Calculated properties

compound & symmetry & case & functional & remark & result & expt. \\
\hline
nickel tantalate & P-1, #2 & +2% biaxial strain parallel to (001), zero out-of-plane strain & PBEsol & doubtful: the result may have an error that comes from the set-up or the analysis & electron effective mass 4.61 m0 & - \\
Ge1 Sb2 Se2 Te2 & - & 2D sheet & PBE0@PBE & doubtful & ionization energy 5.41 eV & - \\
rutile titanium dioxide & - & - & PBE & - & isotropic shear modulus μ (Hill approximation) 109.0 GPa; modulus of elasticity (Hill average) 278.3 GPa; elastic stiffness coefficient c11 257.6 GPa; elastic stiffness coefficient c12 168.9 GPa; elastic stiffness coefficient c13 147.2 GPa & shear modulus 108.1 GPa (rutile), Young's modulus 290 GPa (rutile), C11 273 GPa (rutile, single crystal, 293 K), C12 180.8 GPa (rutile, single crystal), C13 149.6 GPa (rutile, single crystal, 298 K, adiabatic) \\
ScInN2 & R-3m & -0.75% uniaxial strain along [0001] & LDA & - & volume per atom 11.6 Å³ per atom & - \\
Ni3 P1 Si5 & P3m1, #156 & - & PBEsol & - & ΔE_f -0.39 eV/atom & - \\
ordered Mg0.25Zn0.75O & P3m1, #156 & +1.6% (0001) biaxial strain & GLLB-SC & - & electron effective mass 0.29 m0 & - \\
C1 Cl12 Ga7 & R-3, #148 & under 2 GPa pressure & PBE & - & volume per atom 20.9 Å³ per atom & - \\
ordered TaWSe2.5Te1.5 & P3m1, #156 & - & PBE+D3(BJ) & - & volume per atom 22.0 Å³ per atom & - \\